Simulation summary

Within PBEsol, an isolated Mo adatom on W(110) with 25% Mg in the top layer (remark: the same calculation in r2SCAN+rVV10 missed its lab check on metal adatoms; the added element's arrangement is assumed) is found to have an energy change on adsorbing an isolated atom on the surface (negative if bound) of -6.407 eV. Within r²SCAN+rVV10, a single Ir adatom on Ir(111) with Ga in a quarter of its top layer (remark: this method missed its lab check on metal adatoms; the added element's arrangement is assumed) is found to have an energy change on adsorbing an isolated atom on the surface (negative if bound) of -5.641 eV. an isolated W adatom on strained Ru(0001) (in-plane ε_xx = ε_yy = −1.5%) was studied in RPBE (remark: the same calculation in r2SCAN+rVV10 missed its lab check on metal adatoms), where its energy change on adsorbing an isolated atom on the surface (negative if bound) equals -6.191 eV. Within RPBE, a single Ru adatom on the Au(111) surface (remark: the same calculation in r2SCAN+rVV10 missed its lab check on metal adatoms) is found to have an energy change on adsorbing an isolated atom on the surface (negative if bound) of -2.561 eV. Within r²SCAN+rVV10, a single Ir adatom on 3% biaxially tensile-strained Ta(110) (remark: this method missed its lab check on metal adatoms) is found to have an energy change on adsorbing an isolated atom on the surface (negative if bound) of -8.425 eV. Within rev-vdW-DF2, an isolated Si adatom on the bare GaN(101̄0) surface (remark: not checked against measurements; the adatom is metastable, as it's lower once it enters or rearranges the surface) is found to have an energy change on adsorbing an isolated atom on the surface (negative if bound) of -3.672 eV. a single Cu adatom on the Ti(0001) surface was studied in PBEsol (remark: the same calculation in r2SCAN+rVV10 missed its lab check on metal adatoms; the program warned about an electronic state), where its energy change on adsorbing an isolated atom on the surface (negative if bound) equals -3.883 eV. a single Ni adatom on H-terminated Si(111) (one H per surface Si atom) was studied in rev-vdW-DF2 (remark: the same calculation in r2SCAN+rVV10 missed its lab check on metal adatoms; the adatom is metastable, as it's lower once it enters or rearranges the surface; it lies within the top layers, so is no ordinary adatom; the program warned about an electronic state), where its energy change on adsorbing an isolated atom on the surface (negative if bound) equals -4.002 eV. a single Ru adatom on Cu(100) with Cr in a quarter of its top layer was studied in RPBE (remark: the same calculation in r2SCAN+rVV10 missed its lab check on metal adatoms; functionals disagree on its spin; the added element's arrangement is assumed), where its energy change on adsorbing an isolated atom on the surface (negative if bound) equals -4.076 eV. one Si atom adsorbed on the (111) face of TiN terminated by NH in place of every atom of the next N plane was studied in rev-vdW-DF2 (remark: not checked against measurements; an idealized termination), where its energy change on adsorbing an isolated atom on the surface (negative if bound) equals -4.543 eV. Within rev-vdW-DF2, an individual carbon atom on otherwise adsorbate-free W₂N(001) with a tetragonal β-Mo₂N-type lattice (remark: not checked against measurements; the adatom is metastable, as it's lower once it enters or rearranges the surface; the surface is metastable, as it has a lower form) is found to have an energy change on adsorbing an isolated atom on the surface (negative if bound) of -7.937 eV. Within r²SCAN+rVV10, a single Mo adatom on diamond(111), with one H on each top C atom (remark: this method missed its lab check on metal adatoms; the adatom is metastable, as it's lower once it enters or rearranges the surface; it has partly or wholly broken a bond of the surface) is found to have an energy change on adsorbing an isolated atom on the surface (negative if bound) of -0.347 eV. an isolated Ru adatom on Mo(110) with 25% Ti in the top layer was studied in RPBE (remark: the same calculation in r2SCAN+rVV10 missed its lab check on metal adatoms; the added element's arrangement is assumed), where its energy change on adsorbing an isolated atom on the surface (negative if bound) equals -5.811 eV. Within HSE06+D3(BJ)//r²SCAN+rVV10, an isolated Ag atom adsorbed on the clean α-Al₂O₃(0001) surface (remark: the same calculation in r2SCAN+rVV10 missed its lab check on metal adatoms) is found to have an energy change on adsorbing an isolated atom on the surface (negative if bound) of -0.751 eV. Within r²SCAN+rVV10, a lone hydrogen adatom on otherwise adsorbate-free β-Si₃N₄(0001) (remark: not checked against measurements; the surface is metastable, as it has a lower form) is found to have an energy change on adsorbing an isolated atom on the surface (negative if bound) of -3.401 eV. an isolated Cu adatom on Co(0001) with 25% Cr in the top layer was studied in r²SCAN+rVV10 (remark: this method missed its lab check on metal adatoms; the added element's arrangement is assumed), where its energy change on adsorbing an isolated atom on the surface (negative if bound) equals -3.648 eV. an individual Ag adatom on the (100) face of silver was studied in r²SCAN+rVV10 (remark: this method missed its lab check on metal adatoms), where its energy change on adsorbing an isolated atom on the surface (negative if bound) equals -2.579 eV. Within RPBE, a single Si adatom on bare C54-TiSi2(001) (remark: not checked against measurements; the thin slab distorts; the surface is metastable, as it has a lower form) is found to have an energy change on adsorbing an isolated atom on the surface (negative if bound) of -4.620 eV. Within r²SCAN+rVV10, a single Cu adatom on 1 ML pseudomorphic Ag/Pt(111) (remark: this method missed its lab check on metal adatoms; the slab's magnetism may be an artefact; the added element's arrangement is assumed) is found to have an energy change on adsorbing an isolated atom on the surface (negative if bound) of -2.920 eV. Within rev-vdW-DF2, an adsorbed Ti monomer on ML 1T-HfS₂ (remark: the same calculation in r2SCAN+rVV10 missed its lab check on metal adatoms) is found to have an energy change on adsorbing an isolated atom on the surface (negative if bound) of -4.688 eV.